DFT results

Compound  Symmetry  Case  Functional  Result  observed
BaSrBi(100) surface  No. 44  10.3 Å thick film  MACE-MPA-0 (machine-learned potential)  E_surf 0.28 J/m2  -
TiZrN2  P4/mmm  (110) surface, 8.8 Å film  DFT (r2SCAN)  E_surf 1.45 J/m2  -
diamond cubic Si  Fd-3m  Ge substituting for Si, 1 in 54  DFT (r2SCAN)  substitutional energy 0.05 eV  -
InAlN2  R3m  (11-20) surface, 6.7 Å film  HSE06@PBE  computed smallest direct gap 2.090 eV  Al0.5In0.5N (alloy, wurtzite, P63mc): optical gap 2.56 eV (film, sputtered on sapphire, degenerate n-type 10^20-10^21 cm-3, Burstein-Moss shifted)